{"compound": "KLi2YP2", "space_group": "P-3m1, trigonal", "method": "r2SCAN+rVV10", "mean atomic volume [Å³ per atom]": 21}
{"compound": "Mg2OS", "space_group": "Pmmn, orthorhombic", "method": "r²SCAN", "mean atomic volume [Å³ per atom]": 14}
{"compound": "Fe5SiB2", "space_group": "I4/mcm, tetragonal", "method": "r²SCAN", "mean atomic volume [Å³ per atom]": 10}
{"compound": "LiCuS2", "space_group": "Pnnm, orthorhombic", "method": "r²SCAN", "mean atomic volume [Å³ per atom]": 17}
{"compound": "TlSc2PS2", "space_group": "P-3m1, trigonal", "method": "r²SCAN", "mean atomic volume [Å³ per atom]": 22}
{"compound": "Ba4Bi3SnO12", "space_group": "Im-3m, cubic", "method": "r²SCAN", "mean atomic volume [Å³ per atom]": 16}
{"compound": "Na2Mg2Al(PO4)3", "space_group": "Iba2, orthorhombic", "method": "r²SCAN", "mean atomic volume [Å³ per atom]": 10}
{"compound": "Sr2Br3F13", "space_group": "P-1", "method": "PBE0", "mean atomic volume [Å³ per atom]": 20}
{"compound": "ordered Cs2Te1.5S1.5", "space_group": "P21/m, monoclinic", "method": "r2SCAN+rVV10", "mean atomic volume [Å³ per atom]": 37}
{"compound": "CaN4", "space_group": "Pnma, orthorhombic", "method": "PBEsol", "mean atomic volume [Å³ per atom]": 12}
{"compound": "Cu4SiS5", "space_group": "I-4", "method": "r²SCAN", "mean atomic volume [Å³ per atom]": 17}
{"compound": "V2O", "space_group": "P42/mnm, tetragonal", "system": "NM calculation", "method": "r²SCAN", "mean atomic volume [Å³ per atom]": 11}